Computed values

Compound	Symmetry	Case	Theory	Remark	Highest phonon wavenumber at q = 0 (without LO–TO splitting) [cm-1]
Ge1 O4 Si1	No. 20	(010) biaxial strain, ε = +1%	MACE-MPA-0 (machine-learned potential)	without LO-TO splitting	1067